Computed values

At the r²SCAN level, interstitial Ir in beta-trisilicon tetranitride (total spin moment of 2 μB in the +1 charge state and 1 μB in the 0 charge state) (remark: from an extrapolated curve; such barriers missed their lab check, and real ones can be far lower) shows a hole capture barrier Eb (classical, CCD, initial charge state q = 0) of 0.23 eV.

At the HISS level, a Lu atom occupying a Hf lattice site in hafnium dioxide (HfO2) (Pca2_1, no. 29) (total spin moment of 2 μB in the +1 charge state and 1 μB in the 0 charge state) (remark: the same atoms are lower as another defect; the carrier changes its orbital on the way; from an extrapolated curve; such barriers missed their lab check, and real ones can be far lower) shows a hole capture barrier Eb (classical, CCD, initial charge state q = 0) of 0.04 eV.